Relaxed structures from a DFT study of these cases:
- C on Si's site with added H near the interface of SiO2 on the polar faces of 4H-SiC
- C on Si's site near the interface of SiO2 on the polar faces of 4H-SiC

They can include metastable forms and reference structures, such as a clean host or a free molecule. Learned potentials proposed many of the starting structures, and made any amorphous part.

A periodic cell (C92H9O63Si119, charge +1), relaxed in r2SCAN:
283
Lattice="11.0972 0 0 -0.4268 11.089 0 -0.8096 0.6209 25.9901" pbc="T T T"
C 4.096 4.678 0.497
C 4.938 1.637 0.642
C 3.233 7.622 0.587
C 7.971 1.009 0.723
C 1.884 2.403 0.745
C 0.915 5.335 0.729
C 8.245 8.802 0.749
C 2.32 10.574 0.74
C 10.828 0.114 0.762
C 9.992 3.094 0.79
C 7.039 3.876 0.774
C 0.212 8.297 0.787
C 5.309 9.819 0.767
C 9.043 6.225 0.924
C 6.417 6.888 0.931
Si 3.636 2.903 1.237
Si 2.742 5.869 1.158
Si 6.606 2.152 1.348
Si 5.788 5.114 1.348
Si 4.938 8.098 1.332
Si 1.924 8.829 1.329
Si 7.048 10.267 1.266
Si 1.455 0.669 1.376
Si 0.595 3.596 1.379
Si 8.713 4.367 1.417
C 7.903 7.317 1.429
Si 9.979 9.468 1.368
Si 4.037 11.046 1.356
Si 9.627 1.381 1.496
Si -0.263 6.63 1.461
C 2.758 5.847 3.106
C 7.901 7.326 3.061
C 1.476 0.673 3.248
C 6.604 2.148 3.228
C 3.63 2.902 3.154
C 5.736 5.101 3.211
C 4.894 8.067 3.199
C 1.924 8.806 3.212
C 10.013 9.524 3.241
C 7.049 10.308 3.171
C 4.045 11.036 3.228
C 9.608 1.393 3.324
C 0.625 3.615 3.252
C 8.742 4.355 3.27
C -0.209 6.58 3.295
Si 2.347 4.128 3.816
Si 7.456 5.611 3.825
Si 4.454 6.339 3.819
Si 1.509 7.077 3.847
Si 6.619 8.562 3.793
Si 6.182 0.425 3.853
Si 3.193 1.179 3.852
Si 0.218 1.9 3.917
Si 8.305 2.632 3.895
Si 5.319 3.376 3.851
Si 10.455 4.848 3.894
Si 9.586 7.809 3.857
Si 3.621 9.308 3.857
Si 0.632 10.028 3.868
Si 8.74 10.753 3.888
C 6.181 0.414 5.741
C 3.194 1.173 5.749
C 5.323 3.378 5.741
C 2.353 4.127 5.724
C 7.455 5.613 5.717
C 4.46 6.343 5.715
C 1.504 7.076 5.737
C 9.582 7.808 5.742
C 6.61 8.556 5.699
C 3.62 9.303 5.746
C 0.21 1.899 5.786
C 8.304 2.634 5.767
C 10.453 4.85 5.764
C 0.632 10.028 5.759
C 8.735 10.757 5.764
Si 1.49 0.669 6.4
Si 9.588 1.397 6.386
Si 6.596 2.135 6.38
Si 3.621 2.893 6.387
Si 0.649 3.63 6.381
Si 8.736 4.367 6.366
Si 5.741 5.115 6.351
Si 2.77 5.845 6.381
Si -0.21 6.582 6.363
Si 7.875 7.331 6.359
Si 4.899 8.066 6.358
Si 1.919 8.799 6.386
Si 10.018 9.532 6.388
Si 7.028 10.274 6.382
Si 4.048 11.026 6.386
C 8.737 4.362 8.24
C 5.737 5.114 8.233
C -0.206 6.587 8.237
C 7.871 7.335 8.231
C 1.488 0.672 8.286
C 9.585 1.393 8.254
C 6.589 2.127 8.257
C 3.621 2.887 8.281
C 0.652 3.631 8.255
C 2.768 5.844 8.274
C 4.899 8.066 8.253
C 1.917 8.8 8.272
C 10.02 9.536 8.271
C 7.023 10.278 8.274
C 4.044 11.022 8.28
Si 7.001 3.86 8.838
Si 9.17 6.117 8.827
Si 7.882 0.917 8.915
Si 4.89 1.653 8.941
Si 1.917 2.403 8.927
Si 10.046 3.109 8.851
Si 4.043 4.611 8.917
Si 1.06 5.35 8.91
Si 6.173 6.833 8.888
Si 3.199 7.569 8.914
Si 0.207 8.304 8.901
Si 8.305 9.048 8.903
Si 5.318 9.785 8.92
Si 2.34 10.525 8.916
Si -0.655 11.267 8.908
C 10.056 3.097 10.711
C 6.991 3.85 10.688
C 9.169 6.121 10.675
C 7.885 0.922 10.825
C 1.914 2.411 10.831
C 4.045 4.611 10.823
C 1.058 5.345 10.819
C 6.173 6.831 10.784
C 3.201 7.57 10.82
C 0.201 8.298 10.79
C 8.303 9.047 10.797
C 5.317 9.785 10.824
C 2.334 10.526 10.803
C -0.661 11.276 10.799
C 4.886 1.651 10.868
Si 8.738 4.357 11.11
Si 1.478 0.677 11.416
Si 5.778 5.094 11.396
Si -0.251 6.564 11.403
Si 7.888 7.301 11.395
Si 1.904 8.801 11.425
Si 10.02 9.545 11.403
Si 7.026 10.281 11.447
Si 9.593 1.427 11.457
Si 6.612 2.164 11.456
Si 3.607 2.903 11.504
Si 0.61 3.624 11.462
Si 2.771 5.845 11.459
Si 4.908 8.061 11.469
Si 4.028 10.998 11.484
C 8.744 4.34 12.834
C 1.481 0.678 13.274
C 5.82 5.081 13.278
C -0.28 6.535 13.306
C 7.906 7.272 13.292
C 1.884 8.797 13.3
C 10.022 9.56 13.274
C 7.024 10.281 13.338
C 9.589 1.453 13.437
C 6.625 2.176 13.39
C 0.57 3.626 13.417
C 2.788 5.858 13.367
C 4.924 8.054 13.413
C 4.024 10.98 13.407
C 3.588 2.921 13.467
Si 7.641 5.439 13.81
Si 8.36 2.88 13.892
Si 10.2 4.794 13.862
Si 4.558 6.297 13.934
Si 1.426 7.073 13.906
Si 9.601 7.816 13.858
Si 0.624 10.046 13.897
Si 8.734 10.779 13.941
Si 6.171 0.429 13.976
Si 3.168 1.148 13.971
Si 0.229 1.874 14.005
Si 5.352 3.411 13.97
Si 6.667 8.527 13.974
Si 3.561 9.215 14.042
Si 2.251 4.195 14.052
C 8.724 4.408 15.16
H 1.266 7.146 15.354
O 9.543 7.949 15.491
O 0.68 10.213 15.545
O 6.042 0.441 15.595
O 2.963 1.032 15.605
O 5.511 3.617 15.606
O 4.789 6.157 15.567
O 6.992 8.566 15.61
O 8.738 10.524 15.575
O 0.429 1.658 15.669
O 1.998 4.475 15.672
O 3.335 8.936 15.662
Si 8.491 9.011 16.141
Si 1.538 0.548 16.233
H 8.705 4.448 16.246
Si 5.183 4.905 16.531
H 10.377 1.72 17.126
Si 2.4 5.123 17.112
O 2.444 6.74 17.113
Si 3.08 8.237 17.12
Si 6.202 0.745 17.158
O 7.421 1.79 17.332
O 3.88 4.556 17.428
O 6.273 5.271 17.666
O 8.759 8.957 17.711
O 4.866 1.432 17.79
O 4.537 8.172 17.808
O 1.233 11.507 17.838
O 6.076 10.401 17.872
O 9.986 1.504 17.985
O 2.089 9.099 18.073
O 1.5 4.574 18.345
Si 8.578 2.142 18.402
O 8.712 3.762 18.549
Si 5.583 9.061 18.642
O 8.951 6.472 18.71
Si 8.395 7.981 18.94
Si 1.486 10.323 18.943
O 6.783 8.06 19.057
Si 4.55 2.208 19.183
O 2.99 2.606 19.337
Si 5.875 5.031 19.257
O 5.491 3.474 19.436
Si 8.689 5.074 19.499
Si 1.864 3.703 19.675
H 4.819 5.922 19.732
O 0.072 10.021 19.66
O 8.113 1.44 19.794
O 4.876 9.548 20.003
O 0.506 2.995 20.214
O 7.213 5.241 20.15
O 2.517 10.651 20.179
O 4.963 1.164 20.347
O 9.055 8.578 20.28
O 9.777 4.867 20.675
Si 4.066 10.753 20.687
Si 10.088 9.697 20.81
O 2.383 4.668 20.912
Si 8.645 1.151 21.283
Si -0.549 3.587 21.306
O 9.24 10.982 21.311
O 9.486 2.464 21.741
O 0.949 6.675 21.817
O -0.247 9.049 22.092
Si 1.58 5.231 22.205
O 4.533 10.621 22.249
O 7.355 0.888 22.255
O 0.363 4.186 22.534
Si 0.111 7.655 22.79
Si 5.626 11.485 23.098
O 9.835 6.905 23.274
O 2.485 5.496 23.54
O 5.221 1.533 23.859
O 6.714 8.256 23.983
O 1.101 7.923 24.064
O 3.896 8.264 24.11
O 4.164 3.714 24.238
O 8.711 4.552 24.159
O 5.048 6.013 24.166
Si 5.301 7.57 24.185
O 9.745 2.094 24.333
O 2.35 10.143 24.311
O -0.024 11.296 24.325
O 2.621 1.619 24.359
O 8.687 10.4 24.394
O 6.146 10.595 24.357
Si 9.439 5.986 24.54
Si 3.647 5.162 24.609
Si 2.392 8.595 24.741
Si 4.086 2.207 24.756
Si 7.33 9.617 24.849
Si 1.479 11.361 24.892
Si 9.613 11.68 24.896
Si 8.76 3.174 25.057
O 7.431 2.149 25.324
O -0.218 5.763 25.3
O 8.381 6.88 25.447
H 0.993 3.033 25.64
H 6.261 4.501 25.67
H -0.637 8.857 25.683
H 4.467 10.454 25.667
H 5.849 7.363 25.847

A periodic cell (C92H9O63Si119, charge +2, net moment 1 μB), relaxed in r2SCAN:
283
Lattice="11.0972 0 0 -0.4268 11.089 0 -0.8096 0.6209 25.9901" pbc="T T T"
C 4.112 4.659 0.518
C 4.926 1.636 0.643
C 3.178 7.617 0.625
C 7.965 1.026 0.71
C 1.9 2.356 0.746
C 1.039 5.256 0.691
C 9.363 5.876 0.681
C 2.308 10.549 0.747
C 10.827 0.043 0.777
C 10.048 2.976 0.754
C 7.054 3.885 0.764
C 6.316 6.986 0.824
C 0.172 8.258 0.785
C 8.146 8.847 0.827
C 5.271 9.837 0.781
H 8.552 6.544 0.999
Si 3.636 2.901 1.234
Si 2.783 5.84 1.164
Si 6.585 2.172 1.336
Si 8.782 4.227 1.34
Si 5.792 5.153 1.318
Si 1.885 8.815 1.333
Si 6.976 10.346 1.285
Si 1.449 0.637 1.375
Si 0.625 3.55 1.36
Si -0.158 6.536 1.387
Si 4.839 8.133 1.357
Si 9.951 9.433 1.405
Si 4.004 11.06 1.362
Si 9.64 1.322 1.483
C 7.504 7.658 1.512
C 7.795 7.383 3.004
C 2.734 5.848 3.116
C 6.58 2.163 3.221
C 3.607 2.904 3.158
C 0.609 3.608 3.241
C 8.73 4.367 3.214
C 5.706 5.117 3.19
C -0.245 6.569 3.244
C 4.84 8.093 3.221
C 1.88 8.81 3.22
C 7.005 10.34 3.188
C 4.013 11.047 3.239
C 1.453 0.67 3.253
C 9.586 1.392 3.316
C 9.984 9.531 3.261
Si 5.293 3.391 3.835
Si 2.326 4.13 3.811
Si 7.413 5.616 3.768
Si 4.423 6.351 3.818
Si 1.474 7.079 3.836
Si 9.549 7.817 3.81
Si 6.532 8.622 3.823
Si 6.143 0.454 3.861
Si 3.165 1.189 3.853
Si 0.196 1.9 3.908
Si 8.283 2.644 3.871
Si 10.434 4.845 3.862
Si 3.569 9.325 3.868
Si 0.604 10.033 3.875
Si 8.706 10.766 3.893
C 6.151 0.429 5.748
C 5.3 3.39 5.732
C 2.328 4.133 5.723
C 10.431 4.854 5.742
C 7.434 5.624 5.679
C 4.435 6.353 5.715
C 1.473 7.082 5.73
C 9.55 7.807 5.709
C 6.577 8.572 5.71
C 3.167 1.182 5.754
C 0.186 1.904 5.783
C 8.281 2.644 5.751
C 3.587 9.315 5.756
C 0.604 10.036 5.765
C 8.706 10.766 5.768
Si 8.714 4.377 6.34
Si 5.72 5.125 6.332
Si -0.239 6.584 6.341
Si 7.849 7.335 6.338
Si 1.466 0.676 6.397
Si 9.564 1.409 6.376
Si 6.572 2.149 6.37
Si 3.598 2.902 6.38
Si 0.624 3.636 6.368
Si 2.743 5.851 6.371
Si 4.864 8.075 6.359
Si 1.888 8.805 6.384
Si 9.99 9.535 6.374
Si 7 10.291 6.385
Si 4.019 11.037 6.388
C 9.562 1.402 8.25
C 0.63 3.639 8.25
C 8.714 4.372 8.224
C 5.719 5.124 8.221
C -0.23 6.594 8.224
C 7.848 7.342 8.215
C 1.466 0.68 8.286
C 6.569 2.137 8.252
C 3.601 2.896 8.278
C 2.746 5.853 8.268
C 4.875 8.075 8.253
C 1.893 8.806 8.272
C 9.996 9.54 8.262
C 7 10.288 8.275
C 4.021 11.031 8.283
Si 10.024 3.119 8.843
Si 6.981 3.868 8.826
Si 9.15 6.125 8.813
Si 7.862 0.925 8.912
Si 4.871 1.66 8.938
Si 1.898 2.41 8.923
Si 4.025 4.618 8.908
Si 1.041 5.358 8.902
Si 6.154 6.84 8.877
Si 3.178 7.575 8.912
Si 0.186 8.309 8.893
Si 8.285 9.053 8.894
Si 5.297 9.792 8.919
Si 2.32 10.531 8.915
Si -0.675 11.273 8.901
C 10.041 3.103 10.711
C 6.973 3.858 10.678
C 9.151 6.13 10.663
C 7.868 0.931 10.821
C 1.896 2.42 10.827
C 4.029 4.62 10.816
C 1.041 5.354 10.813
C 6.156 6.84 10.774
C 3.183 7.578 10.817
C 0.182 8.305 10.784
C 8.285 9.054 10.789
C 5.299 9.793 10.822
C 2.317 10.533 10.802
C -0.679 11.284 10.793
C 4.869 1.66 10.865
Si 8.71 4.375 11.102
Si 1.459 0.688 11.418
Si 5.757 5.107 11.391
Si -0.271 6.573 11.402
Si 7.867 7.312 11.39
Si 1.883 8.811 11.428
Si 10 9.554 11.403
Si 7.008 10.29 11.447
Si 9.573 1.435 11.464
Si 6.593 2.176 11.456
Si 3.59 2.915 11.508
Si 0.592 3.636 11.468
Si 2.753 5.856 11.461
Si 4.889 8.072 11.47
Si 4.01 11.009 11.489
C 8.745 4.333 12.827
C 1.472 0.684 13.27
C 5.815 5.083 13.266
C -0.29 6.538 13.3
C 7.898 7.272 13.281
C 1.873 8.801 13.299
C 10.012 9.563 13.269
C 7.017 10.283 13.331
C 9.581 1.455 13.437
C 6.616 2.181 13.383
C 0.562 3.631 13.416
C 2.78 5.864 13.365
C 4.917 8.059 13.407
C 4.016 10.984 13.407
C 3.579 2.928 13.464
Si 7.628 5.446 13.809
Si 8.347 2.885 13.897
Si 10.19 4.802 13.867
Si 4.551 6.305 13.938
Si 1.413 7.08 13.913
Si 9.59 7.822 13.86
Si 0.612 10.054 13.903
Si 8.722 10.781 13.949
Si 6.165 0.434 13.981
Si 3.158 1.155 13.977
Si 0.221 1.88 14.016
Si 5.343 3.419 13.976
Si 6.657 8.533 13.978
Si 2.241 4.204 14.063
Si 3.55 9.221 14.052
C 8.705 4.419 15.153
H 1.248 7.15 15.359
O 9.534 7.949 15.485
O 0.67 10.222 15.544
O 6.07 0.444 15.592
O 2.957 1.035 15.603
O 5.519 3.631 15.6
O 4.805 6.165 15.559
O 6.989 8.563 15.603
O 8.73 10.52 15.575
O 0.432 1.666 15.668
O 1.989 4.486 15.673
O 3.327 8.938 15.661
Si 1.535 0.551 16.247
H 8.68 4.461 16.239
Si 8.485 9.009 16.154
Si 5.196 4.918 16.539
Si 2.403 5.133 17.118
O 2.443 6.749 17.097
Si 3.087 8.243 17.132
Si 6.243 0.728 17.165
H 10.416 1.754 17.16
O 7.465 1.768 17.342
O 3.886 4.569 17.412
O 6.292 5.281 17.66
O 8.767 8.95 17.714
O 4.901 1.414 17.772
O 4.554 8.167 17.79
O 1.238 11.508 17.841
O 6.114 10.374 17.852
O 10.022 1.494 18.003
O 2.101 9.11 18.077
O 1.515 4.572 18.346
Si 8.614 2.136 18.422
O 8.746 3.76 18.528
Si 5.6 9.047 18.64
O 8.977 6.472 18.711
Si 8.409 7.975 18.954
Si 1.497 10.33 18.959
O 6.796 8.042 19.052
Si 4.582 2.196 19.162
O 3.018 2.581 19.272
Si 5.909 5.027 19.262
O 5.518 3.468 19.4
Si 8.73 5.065 19.494
Si 1.915 3.683 19.66
H 4.854 5.916 19.738
O 0.078 10.031 19.661
O 8.16 1.446 19.819
O 4.878 9.554 19.978
O 7.254 5.217 20.144
O 0.563 2.983 20.214
O 2.53 10.663 20.185
O 4.99 1.163 20.33
O 9.065 8.589 20.284
O 9.832 4.859 20.653
Si 4.085 10.755 20.683
Si -0.988 9.692 20.825
O 2.494 4.622 20.882
Si 8.694 1.162 21.313
Si -0.48 3.598 21.304
O 9.271 10.974 21.357
O 9.56 2.47 21.749
O 1.153 6.706 21.728
O -0.193 9.016 22.073
Si 1.717 5.244 22.163
O 4.56 10.633 22.236
O 7.389 0.917 22.277
O 0.457 4.236 22.499
Si 0.265 7.626 22.719
O 10.06 6.736 23.143
Si 5.647 11.488 23.094
O 2.602 5.519 23.503
O 5.219 1.516 23.87
O 8.928 4.374 24.049
O 1.193 7.904 24.034
O 4.158 3.699 24.241
O 9.752 1.925 24.306
O 3.998 8.193 24.347
O 6.742 8.175 24.287
O 2.424 10.117 24.339
O -0.002 11.162 24.344
O 2.607 1.587 24.365
Si 9.704 5.788 24.385
O 5.13 6 24.444
O 6.168 10.603 24.351
O 8.704 10.26 24.487
Si 3.714 5.174 24.626
Si 4.072 2.195 24.744
Si 2.472 8.56 24.762
Si 5.382 7.533 24.884
Si 7.282 9.59 24.898
Si 1.504 11.306 24.889
Si 9.638 11.547 24.916
Si 8.826 3.058 25.012
O 7.434 2.127 25.316
O -0.004 5.602 25.253
O 8.647 6.655 25.27
H 1.011 2.991 25.64
H 6.252 4.491 25.661
H -0.661 8.855 25.68
H 4.426 10.468 25.68

A periodic cell (C92H9O63Si119, charge +3), relaxed in r2SCAN:
283
Lattice="11.0972 0 0 -0.4268 11.089 0 -0.8096 0.6209 25.9901" pbc="T T T"
C 4.111 4.658 0.514
C 4.925 1.637 0.64
C 3.179 7.618 0.62
C 7.965 1.027 0.704
C 1.9 2.357 0.742
C 10.046 2.976 0.75
C 1.036 5.253 0.681
C 9.364 5.876 0.676
C 2.308 10.55 0.743
C 10.827 0.043 0.773
C 7.052 3.886 0.76
C 6.317 6.986 0.819
C 0.174 8.259 0.781
C 8.147 8.847 0.822
C 5.271 9.838 0.777
H 8.569 6.564 1.006
Si 3.636 2.903 1.228
Si 2.784 5.844 1.158
Si 6.583 2.172 1.33
Si 8.78 4.227 1.336
Si 5.791 5.155 1.312
Si 4.84 8.134 1.35
Si 1.887 8.817 1.327
Si 6.975 10.346 1.277
Si 1.448 0.637 1.369
Si 0.621 3.548 1.356
Si -0.155 6.541 1.386
Si 9.949 9.434 1.399
Si 4.003 11.062 1.356
Si 9.639 1.322 1.478
C 7.507 7.654 1.504
C 7.796 7.381 3.003
C 2.734 5.848 3.112
C 1.454 0.67 3.25
C 6.58 2.163 3.218
C 3.607 2.904 3.155
C 0.609 3.607 3.238
C 8.73 4.367 3.211
C 5.706 5.117 3.187
C -0.242 6.567 3.241
C 4.84 8.093 3.217
C 1.881 8.811 3.217
C 7.005 10.339 3.184
C 4.013 11.047 3.236
C 9.586 1.392 3.314
C 9.985 9.531 3.257
Si 3.164 1.189 3.849
Si 5.293 3.392 3.83
Si 2.326 4.131 3.807
Si 7.413 5.617 3.764
Si 4.423 6.352 3.813
Si 1.476 7.081 3.832
Si 9.548 7.817 3.805
Si 6.533 8.621 3.818
Si 6.142 0.454 3.856
Si 0.195 1.899 3.904
Si 8.283 2.644 3.866
Si 10.433 4.845 3.858
Si 3.57 9.326 3.863
Si 0.604 10.034 3.871
Si 8.705 10.765 3.889
C 6.152 0.427 5.746
C 8.282 2.643 5.749
C 5.3 3.389 5.729
C 2.329 4.132 5.721
C 10.431 4.854 5.739
C 7.434 5.623 5.676
C 4.436 6.353 5.712
C 1.474 7.081 5.728
C 9.551 7.806 5.706
C 6.577 8.572 5.708
C 3.168 1.181 5.752
C 0.186 1.903 5.781
C 3.588 9.314 5.753
C 0.605 10.035 5.763
C 8.706 10.764 5.766
Si 8.715 4.375 6.336
Si 5.721 5.123 6.329
Si -0.237 6.583 6.339
Si 7.851 7.334 6.335
Si 1.467 0.674 6.395
Si 9.565 1.407 6.373
Si 6.573 2.147 6.367
Si 3.6 2.899 6.377
Si 0.626 3.634 6.366
Si 2.745 5.85 6.368
Si 4.865 8.073 6.356
Si 1.89 8.803 6.381
Si 9.992 9.533 6.371
Si 7.001 10.289 6.382
Si 4.02 11.035 6.385
C 9.562 1.401 8.25
C 8.714 4.372 8.223
C 5.719 5.124 8.219
C -0.229 6.594 8.222
C 7.848 7.342 8.213
C 1.466 0.68 8.285
C 6.569 2.136 8.251
C 3.601 2.896 8.277
C 0.63 3.639 8.25
C 2.747 5.853 8.267
C 4.875 8.075 8.252
C 1.894 8.806 8.271
C 9.996 9.54 8.261
C 7 10.287 8.274
C 4.021 11.031 8.281
Si 10.025 3.117 8.845
Si 6.982 3.866 8.826
Si 9.152 6.124 8.812
Si 7.863 0.923 8.913
Si 4.873 1.658 8.939
Si 1.9 2.408 8.924
Si 4.026 4.617 8.908
Si 1.043 5.356 8.903
Si 6.155 6.839 8.877
Si 3.18 7.573 8.913
Si 0.188 8.307 8.894
Si 8.287 9.051 8.894
Si 5.298 9.79 8.919
Si 2.322 10.529 8.915
Si -0.673 11.271 8.902
C 10.042 3.102 10.714
C 6.972 3.858 10.678
C 9.151 6.131 10.662
C 7.868 0.931 10.822
C 1.897 2.421 10.827
C 4.029 4.621 10.815
C 1.042 5.354 10.814
C 6.156 6.84 10.773
C 3.184 7.578 10.818
C 0.182 8.304 10.784
C 8.285 9.054 10.788
C 5.299 9.793 10.822
C 2.317 10.533 10.802
C -0.68 11.284 10.793
C 4.869 1.66 10.865
Si 8.706 4.379 11.104
Si 1.457 0.69 11.421
Si 5.755 5.109 11.394
Si -0.273 6.575 11.406
Si 7.865 7.315 11.393
Si 1.881 8.812 11.432
Si 9.998 9.556 11.407
Si 9.571 1.437 11.471
Si 6.592 2.178 11.461
Si 3.588 2.917 11.514
Si 0.591 3.638 11.474
Si 2.751 5.858 11.467
Si 4.888 8.074 11.475
Si 7.006 10.292 11.451
Si 4.008 11.011 11.494
C 8.75 4.328 12.828
C 1.474 0.683 13.271
C 5.819 5.08 13.266
C -0.289 6.537 13.302
C 7.901 7.269 13.281
C 1.873 8.8 13.3
C 10.013 9.561 13.27
C 7.018 10.281 13.332
C 9.582 1.452 13.439
C 6.617 2.18 13.386
C 0.565 3.63 13.416
C 2.782 5.864 13.367
C 4.919 8.057 13.407
C 4.017 10.982 13.408
C 3.581 2.928 13.467
Si 7.628 5.446 13.817
Si 8.345 2.885 13.906
Si 10.189 4.803 13.875
Si 4.551 6.305 13.946
Si 1.412 7.081 13.922
Si 9.589 7.823 13.867
Si 0.61 10.055 13.911
Si 6.163 0.434 13.991
Si 3.158 1.156 13.985
Si 0.222 1.881 14.025
Si 5.343 3.42 13.986
Si 6.656 8.533 13.986
Si 8.721 10.781 13.958
Si 2.24 4.206 14.074
Si 3.548 9.221 14.062
C 8.703 4.422 15.157
H 1.246 7.15 15.367
O 9.533 7.949 15.489
O 0.668 10.225 15.547
O 6.068 0.442 15.596
O 2.957 1.033 15.607
O 5.524 3.634 15.604
O 4.811 6.164 15.56
O 6.991 8.561 15.605
O 8.73 10.518 15.579
O 0.436 1.669 15.671
O 1.981 4.489 15.676
O 3.324 8.934 15.663
H 8.677 4.464 16.243
Si 8.485 9.008 16.165
Si 1.535 0.552 16.258
Si 5.197 4.918 16.55
Si 2.398 5.132 17.127
O 2.441 6.748 17.095
Si 3.086 8.242 17.142
Si 6.246 0.726 17.175
H 10.432 1.782 17.185
O 7.47 1.764 17.337
O 3.882 4.565 17.409
O 6.291 5.283 17.667
O 8.768 8.95 17.722
O 4.904 1.413 17.775
O 4.556 8.165 17.789
O 1.239 11.51 17.848
O 6.117 10.369 17.852
O 10.023 1.494 18.01
O 2.1 9.112 18.079
Si 8.614 2.138 18.425
O 1.511 4.568 18.351
O 8.745 3.762 18.521
Si 5.6 9.045 18.645
O 8.978 6.472 18.71
Si 8.409 7.972 18.962
Si 1.494 10.329 18.968
O 6.795 8.039 19.055
Si 4.583 2.195 19.168
O 3.019 2.58 19.273
Si 5.912 5.026 19.272
O 5.52 3.467 19.401
Si 8.733 5.064 19.494
Si 1.915 3.678 19.665
H 4.855 5.914 19.746
O 0.073 10.03 19.66
O 8.154 1.448 19.819
O 4.874 9.552 19.979
O 7.259 5.215 20.149
O 0.565 2.976 20.221
O 2.526 10.661 20.192
O 4.99 1.16 20.335
O 9.063 8.587 20.292
O 9.838 4.857 20.648
Si 4.083 10.753 20.687
Si -0.991 9.694 20.827
O 2.492 4.62 20.885
Si 8.69 1.163 21.313
Si -0.48 3.595 21.304
O 9.268 10.976 21.357
O 1.151 6.708 21.727
O 9.555 2.472 21.751
O -0.193 9.023 22.075
Si 1.712 5.245 22.162
O 4.559 10.628 22.24
O 7.388 0.916 22.279
O 0.452 4.238 22.503
Si 0.264 7.63 22.714
O 10.056 6.741 23.139
Si 5.645 11.486 23.092
O 2.597 5.522 23.504
O 5.22 1.513 23.871
O 8.92 4.378 24.049
O 1.189 7.905 24.034
O 4.159 3.7 24.239
O 9.751 1.927 24.305
O 3.998 8.194 24.344
O 6.746 8.172 24.284
O 2.427 10.119 24.336
O -0.002 11.162 24.341
O 2.605 1.591 24.363
Si 9.701 5.79 24.374
O 5.13 5.998 24.443
O 6.167 10.602 24.352
O 8.707 10.258 24.485
Si 3.713 5.175 24.618
Si 4.071 2.195 24.736
Si 2.472 8.561 24.753
Si 5.383 7.533 24.875
Si 7.283 9.59 24.89
Si 1.504 11.307 24.881
Si 9.638 11.547 24.907
Si 8.822 3.058 25.005
O 7.432 2.126 25.314
O -0.009 5.611 25.251
O 8.651 6.66 25.273
H 1.01 2.992 25.636
H 6.251 4.492 25.657
H -0.659 8.854 25.676
H 4.426 10.468 25.675
